First-principles data

Crystal & Space group & System & Method & Remark & Result & observed \\
\hline
Cd5S3Te2 & Imm2 & (100) surface, 8.6 Å film & MS-B86bl & - & electron affinity χ 3.77 eV & - \\
TaMo & P4mm & - & DFT-r2SCAN & - & volume 16.7 A^3/atom & - \\
C15 TaCo2 & Fd-3m & Nb substituting for Co, 1 in 16 & DFT-PBEsol & - & substitution energy E$_{sub}$ 0.76 eV & - \\
TaW$_6$ & - & (10-10)-cut slab, about 10 Å thick ({541} on the underlying cubic axes), with Mo for the outermost W & DFT-PBEsol & - & calculated electronic band gap 0.00 eV & - \\
MgLaSn & P4/nmm & $\mathrm{Mg_{Sn}}^{0}$ center, 24-atom cell & HSE12s & - & N(E) within ~0.4 eV of E$_F$ 0.671 states/eV per atom & - \\
MgAg2GeO4 & I-4 & (100) surface, 7.5 Å film & HSE12s & doubtful: it includes the strain energy of another functional's geometry & γ$_{surf}$ 1.09 J m⁻² & - \\
Ca$_3$NiMnO$_6$ & R-3c & - & DFT-r2SCAN & not the ground state & density 4.337 g/cm3; mean distance to the closest neighbouring atom 2.045 Å; lattice parameter a 9.125 Å; cell length c 10.51 Å; average distance d$_{avg}$ from Ni to the 6 nearest atoms 2.126 Å & a = 9.096, c = 10.567 Å (K4CdCl6 type) \\
Cs2SnBr4I2 & I4/mmm & - & DFT-PBEsol & - & volume 37.9 A^3/atom & - \\